DFT results

Formula	Space group	System	Method	Electron affinity [eV]
scheelite-type ScVO4	I4_1/a, no. 88	(001) surface plane, thickness t = 7.9 Å	GGA-PBEsol	5.38